crystal; space group; theory; remark; result
K2As3; Fmmm, #69; r2SCAN+rVV10; -; "elastic constant C11 24.3 GPa; elastic constant C12 15.7 GPa; elastic constant C13 8.0 GPa; elastic constant C22 41.0 GPa; elastic constant C23 11.8 GPa; elastic constant C33 31.1 GPa"
Pd6ZnAs; P4/mmm, #123; DFT (r2SCAN); -; "elastic constant C11 199 GPa; elastic constant C12 163 GPa; elastic constant C13 153 GPa; elastic constant C33 203 GPa; elastic constant C44 61.0 GPa; elastic constant C66 66.0 GPa"
ScAg8Zn2; C2/m, #12; DFT (r2SCAN); -; "elastic constant C44 47.4 GPa; elastic constant C55 16.4 GPa; elastic constant C66 54.4 GPa; elastic constant C15 -12.5 GPa; elastic constant C25 5.4 GPa; elastic constant C35 5.8 GPa"
ScGa2; Cmmm, #65; DFT (r2SCAN); -; "elastic constant C44 71.1 GPa; elastic constant C55 65.1 GPa; elastic constant C66 62.0 GPa"
Cu2HgSiSeS3; Cm, #8; DFT (r2SCAN); -; "elastic constant C11 135 GPa; elastic constant C12 40.8 GPa; elastic constant C13 62.6 GPa; elastic constant C22 121 GPa; elastic constant C23 64.5 GPa; elastic constant C33 95.4 GPa"
BaGa2SiSe6; P1, #1; r2SCAN+rVV10; -; "elastic constant C44 21.0 GPa; elastic constant C55 9.1 GPa; elastic constant C66 18.5 GPa; elastic constant C14 5.3 GPa; elastic constant C15 -0.9 GPa; elastic constant C16 4.7 GPa"
CaYNi4; F-43m, #216; DFT (r2SCAN); -; "elastic constant C11 159 GPa; elastic constant C12 93.0 GPa; elastic constant C44 52.9 GPa"
C18H16CdN14O2; P-1, #2; r2SCAN+rVV10; -; "elastic constant C24 27.6 GPa; elastic constant C25 4.1 GPa; elastic constant C26 -1.9 GPa; elastic constant C34 24.5 GPa; elastic constant C35 7.6 GPa; elastic constant C36 4.8 GPa"
Mg3Zn2; Immm; DFT (r2SCAN); -; "elastic constant C11 110 GPa; elastic constant C12 37.8 GPa; elastic constant C13 20.9 GPa; elastic constant C22 85.9 GPa; elastic constant C23 37.0 GPa; elastic constant C33 85.7 GPa"
ErNiGa2; Cmcm, #63; DFT (r2SCAN); -; "elastic constant C44 65.5 GPa; elastic constant C55 105 GPa; elastic constant C66 48.9 GPa"
BaIrSi3; I4mm, #107; DFT (r2SCAN); -; "elastic constant C11 169 GPa; elastic constant C12 68.4 GPa; elastic constant C13 71.3 GPa; elastic constant C33 190 GPa; elastic constant C44 59.9 GPa; elastic constant C66 62.9 GPa"
CaLaFeSbO6; P1, #1; r2SCAN+U; -; "elastic constant C11 236 GPa; elastic constant C12 123 GPa; elastic constant C13 108 GPa; elastic constant C22 218 GPa; elastic constant C23 109 GPa; elastic constant C33 199 GPa"
Mg4IrCu; I422, #97; DFT (r2SCAN); -; "elastic constant C11 108 GPa; elastic constant C12 68.0 GPa; elastic constant C13 42.5 GPa; elastic constant C33 136 GPa; elastic constant C44 42.3 GPa; elastic constant C66 61.8 GPa"
C6H12N6O10Zn; P-1, #2; r2SCAN+rVV10; -; "elastic constant C11 28.4 GPa; elastic constant C12 14.9 GPa; elastic constant C13 24.7 GPa; elastic constant C22 35.7 GPa; elastic constant C23 21.6 GPa; elastic constant C33 88.3 GPa"
Ni5Sb2; C2/m, #12; DFT (r2SCAN); -; "elastic constant C11 246 GPa; elastic constant C12 130 GPa; elastic constant C13 122 GPa; elastic constant C22 200 GPa; elastic constant C23 145 GPa; elastic constant C33 266 GPa"
Ba3SbAs; P21/c, #14; r2SCAN+rVV10; -; elastic constant C46 2.1 GPa
Ni5Cu3Zn3; P1, #1; DFT (r2SCAN); -; "elastic constant C11 288 GPa; elastic constant C12 118 GPa; elastic constant C13 121 GPa; elastic constant C22 258 GPa; elastic constant C23 142 GPa; elastic constant C33 258 GPa"
Ag7IrF12; P-1, #2; DFT (r2SCAN); -; "elastic constant C44 8.7 GPa; elastic constant C55 8.7 GPa; elastic constant C66 11.6 GPa; elastic constant C14 -1.9 GPa; elastic constant C15 5.5 GPa; elastic constant C16 -4.2 GPa"
LaMn10Si2; C2, #5; DFT (r2SCAN); -; elastic constant C46 1.6 GPa
TlAuBr3; Cmc21; r2SCAN+rVV10; elastically unstable; "elastic constant C44 10.5 GPa; elastic constant C55 9.8 GPa; elastic constant C66 -1.5 GPa"
V3NiAl2C; Fd-3m; DFT (r2SCAN); -; "elastic constant C11 384 GPa; elastic constant C12 109 GPa; elastic constant C44 152 GPa"
InCrF3; C2/m, #12; r2SCAN+U+rVV10; -; "elastic constant C44 12.4 GPa; elastic constant C55 5.5 GPa; elastic constant C66 16.3 GPa; elastic constant C15 3.8 GPa; elastic constant C25 3.0 GPa; elastic constant C35 2.0 GPa"
palladium dibromide; C2/c, #15; r2SCAN+rVV10; -; "elastic constant C11 30.7 GPa; elastic constant C12 6.4 GPa; elastic constant C13 10.5 GPa; elastic constant C22 22.9 GPa; elastic constant C23 11.9 GPa; elastic constant C33 43.7 GPa"
Cu5Au5Al2; C2/m; DFT (r2SCAN); -; elastic constant C46 1.7 GPa